When Ti_Si in β-Si3N4 (net charge -1, electron spin 1/2, roughly Cs local symmetry) is calculated with PBEsol on HSE06 geometries, the net unpaired spin on all nitrogen atoms combined is 0.14 electrons, the net unpaired spin on all silicon atoms combined is 0.12 electrons and the net unpaired spin on all titanium atoms combined is 0.74 electrons.